Calculated properties

At the r2SCAN+rVV10 level, the ligand transfer F* + GeCl4 → Cl* + GeFCl3, which hands Cl to a top Hf atom (originally bonded to 5 F and 3 O) on fluorine-terminated m-HfO$_{2}$($\bar{1}$11) with a F surface density of 18.3 nm⁻² (1.31 nm² cell) (remark: the starting site has a lower form; the surface is metastable, as it has a lower form) shows a q$_{Bader}$(Hf, reacting atom) at the TS of 2.80 e, a q$_{Bader}$(F, reacting atom) at the TS of -0.74 e, a q$_{Bader}$(Ge, reacting atom) at the TS of 2.09 e and a q$_{Bader}$(Cl, reacting atom) at the TS of -0.60 e.
At the r2SCAN+rVV10 level, the reaction Zr-O-H* + Hf(NMe2)4 → Zr-O-Hf(NMe2)3* + HNMe2 (next cycle's ligand exchange; following O-H* + ZrCl4 → O-ZrCl3* + HCl and then O-ZrCl3* + H2O → O-ZrCl2(OH)* + HCl and then O-ZrCl2(OH)* + H2O → O-ZrCl(OH)2* + HCl and then O-ZrCl(OH)2* + H2O → O-Zr(OH)3* + HCl; the grafted Zr is bonded to one O and one OH of the surface) on alpha-cristobalite SiO$_{2}$ (101) surface, single silanol coverage 4.9 /nm² (1.63 nm² cell) shows a Bader charge of reacting Hf (TS) of 2.50 e and a Bader charge of reacting N (TS) of -1.25 e.